When gaseous TeHMe (name: hydrido(methyl)tellurium) is calculated with ωB97M-V without VV10//ωB97X-D3(BJ), the dipole moment is 1.13 D.
When gaseous CrF (name: chromium monofluoride) is calculated with ωB97M-V without VV10//ωB97X-D3(BJ), the dipole moment is 4.27 D.